Computed values

LAK on r2SCAN geometries run on low-density a-InGaZnO4 model with ρ = 5.53 g·cm⁻³, Ga atom (bonded to 4 O; 3.93 Å from the defect) at interstitial H (charge -1; as H on metal; nearest metals Zn at 1.7 Å, Zn at 1.7 Å, Ga at 3.3 Å, Zn at 3.5 Å and In at 3.7 Å) (remark: such values missed their lab check; a learned potential made the glass; usually not the lowest form at this charge) finished: gallium-71 quadrupolar coupling C_Q = 19.3 MHz
r2SCAN with semicore states run on amorphous In-Ga-Zn oxide (In:Ga:Zn = 1:3:6), Ga atom (bonded to 4 O at 1.83 to 1.92 Å), defect-free, quenched sample 4 (remark: such values missed their lab check; a learned potential made the glass) finished: gallium-71 quadrupolar coupling C_Q = -11.5 MHz
LAK on r2SCAN geometries run on amorphous In-Ga-Zn-O (In:Ga:Zn = 1:1:4), Ga atom (neighbours O at 1.80, 1.80, 1.82 and 1.92 Å; nearest metal Zn at 2.91 Å; 2.46 Å from the defect) at interstitial H (charge +1; as a hydroxyl; nearest metals Ga at 2.5 Å, Zn at 2.5 Å, Zn at 2.5 Å, Zn at 2.6 Å and Zn at 2.9 Å) (remark: such values missed their lab check; a learned potential made the glass) finished: gallium-71 quadrupolar coupling C_Q = 13.1 MHz, electric field gradient asymmetry parameter = 0.66
r2SCAN with semicore states run on amorphous Ga2O3, Ga atom (bonded to 5 O at 1.90 to 2.11 Å), defect-free, melt-quenched sample 4 (remark: such values missed their lab check; a learned potential made the glass; the sign means little, as η is near 1) finished: gallium-71 quadrupolar coupling C_Q = 20.9 MHz
LAK on r2SCAN geometries run on non-crystalline Ga-Zn oxide of metal composition Ga:Zn = 1:1, Ga atom (bonded to 4 O; 3.21 Å from the defect) at an O vacancy holding one H (charge +1; as H on metal; the missing O was bonded to 1 Ga and 3 Zn; nearest metals Zn at 1.7 Å, Zn at 1.8 Å, Zn at 2.6 Å, Ga at 3.2 Å and Ga at 3.2 Å) (remark: such values missed their lab check; a learned potential made the glass; includes a lasting rearrangement of the glass) finished: gallium-71 quadrupolar coupling C_Q = 19.3 MHz
HSE06 on r2SCAN geometries run on non-crystalline In-Ga oxide of metal composition In:Ga = 1:5, Ga atom (bonded to 4 O; 3.43 Å from the defect) at an O vacancy holding one H (charge +1; as H on metal; the missing O was bonded to 3 Ga; nearest metals Ga at 1.9 Å, Ga at 2.1 Å, Ga at 2.3 Å, In at 3.0 Å and Ga at 3.4 Å) (remark: such values missed their lab check; a learned potential made the glass) finished: gallium-71 quadrupolar coupling C_Q = 12.9 MHz
LAK on r2SCAN geometries run on amorphous In-Ga-Zn oxide (In:Ga:Zn = 1:3:2), Ga atom (neighbours O at 1.86, 1.87, 1.91, 1.92 and 2.10 Å; nearest metal Ga at 2.80 Å; 2.49 Å from the defect) at interstitial H (charge +1; as a hydroxyl; nearest metals Ga at 2.5 Å, In at 2.6 Å, Zn at 2.7 Å, Ga at 2.9 Å and Ga at 3.3 Å) (remark: such values missed their lab check; a learned potential made the glass) finished: gallium-71 quadrupolar coupling C_Q = 5.7 MHz, electric field gradient asymmetry parameter = 0.60
LAK on r2SCAN geometries run on amorphous In-Ga-Zn-O (In:Ga:Zn = 2:1:1), Ga atom (bonded to 4 O at 1.82 to 1.94 Å), defect-free, melt-quenched sample 1 (remark: such values missed their lab check; a learned potential made the glass; the sign means little, as η is near 1) finished: gallium-71 quadrupolar coupling C_Q = -15.9 MHz